DFT results

Crystal  Space group  Case  Functional  Remark  Result
Hf$_{6}$C$_{3}$N$_{2}$O (100) surface  C2/m, #12  13.7 Å slab  r2SCAN+rVV10  -  work function 2.50 eV
Ta$_{2}$WSe$_{2}$Te$_{4}$  P3m1, #156  Br on the Se site (Br$_{Se}$) (site 1 of 2), site fraction 1/8  rVV10  doubtful: the cells may differ in a second way, such as a distortion that only some of them made, so their differences needn't come from the stated change  density of states within about 0.4 eV of the Fermi level 0.658 states/eV per atom
ordered Hf$_{0.25}$Zr$_{0.75}$Zn$_{2}$  P3m1, #156  neutral Zn monovacancy (V$_{Zn}$) (site 1 of 4), 36-atom supercell, elemental reference states  r2SCAN+SOC  -  formation energy 2.18 eV
Rb$_{6}$TeSe$_{5}$  P31m, #157  -  r2SCAN meta-GGA  -  hole mass (harmonic mean over directions) 1.764 m_e